Simulation summary

Within DFT (PBEsol), AlCuSr2 (space group R3m) is found to have an average volume per atom of 32.8 A^3/atom.
Within HISS, LaSiZn (space group P63/mmc) is found to have a single-crystal elastic constant C33 of 130.1 GPa, a single-crystal elastic constant C44 of 67.53 GPa, a Poisson's ratio (Hill) of 0.181, a longitudinal sound speed in the polycrystalline material of 5.494 km s⁻¹, a transverse acoustic velocity v_T in polycrystalline form of 3.428 km s⁻¹ and a Debye temperature Θ_D from the average sound velocity of 398.3 K.